HfTa3Si8 (Amm2); PBE; ρ$_{calc}$ 8.487 g cm⁻³; average nearest-neighbor distance 2.536 Å; lattice parameter along the a axis 7.206 Å; unit-cell edge length b 3.597 Å; unit cell dimension c 14.28 Å; ⟨d⟩ from the Ta site to its 10 NNs 2.729 Å
ordered Ge$_{1.5}$Si$_{1.5}$N$_{4}$ (#6), -3% uniaxial strain along [001], other dimensions held; PBE; m$_{e}$* 0.39 m0
WMn (R-3m); PBEsol (remark: not the ground state); ρ$_{calc}$ 14.60 g cm⁻³; average nearest-neighbor distance 2.605 Å; lattice parameter along the a axis 2.758 Å; unit cell dimension c 12.37 Å; shortest distance between tungsten and a neighbouring atom 2.605 Å
Li$_{2}$RhScO$_{4}$ (#164), at 5 GPa; PBEsol; V/N 11.6 Å³ per atom
HfMoSeTe3 (P3m1), +2% biaxial strain in the (0001) plane; rev-vdW-DF2; out-of-plane strain normal to (0001) -1.476 %
La$_{3}$InSi (#221); WC; density of electronic states g(E) within roughly 0.2 eV on either side of the Fermi level 1.122 states/eV per atom
NaLiMn$_{2}$O$_{4}$ (#3); PBE+U; net magnetic moment μ 0.00 μ_B/atom
ordered Mg$_{0.5}$Zn$_{0.5}$O (#26); MACE-MPA-0 (machine-learned potential); V/N 12.2 Å³ per atom
SbTaO$_{4}$ (#65); PBEsol; m$_{e}$* 0.41 m0
Al3PAsSb (Cm), +4.5% biaxial strain in the (001) plane; PBEsol; strain energy per atom 33.70 meV per atom; mean biaxial stress (tension positive) 4.822 GPa
Zr2GeSiO8 (I-4), -3% uniaxial strain along [100]; PET-OMAD-S (machine-learned potential); V/N 10.0 Å³ per atom
NaLiH2 (P4/mmm), -2% biaxial strain in the (001) plane; PBE; V/N 11.1 Å³ per atom
MoReTe$_{4}$ (#187), at 2 GPa; rVV10; density of electronic states g(E) within roughly 0.2 eV on either side of the Fermi level 0.585 states/eV per atom; spin polarization around the Fermi energy 26.32 %; highest spin moment of any atom 0.447 μB
BaSn3O4 (Cm); HSE06@PBE; calculated minimum vertical band gap 1.492 eV
LiAu$_{2}$H$_{6}$ (#150); PET-OMat-S (machine-learned potential); C44 27.49 GPa; Poisson's ratio (Voigt–Reuss–Hill average) 0.279; speed of sound (longitudinal, polycrystalline) 3.234 km/s; shear sound speed (polycrystalline) 1.791 km/s; Debye temperature Θ$_{D}$ from the average sound velocity 281.1 K
CdNiO$_{2}$ (#156); PBEsol; ΔH$_{f}$ -0.69 eV atom⁻¹